Simulation summary

* C2Ga4SSe [I-4, No. 82], at the lattice parameters of Al4C2SSe: LDA theoretical band gap 1.26 eV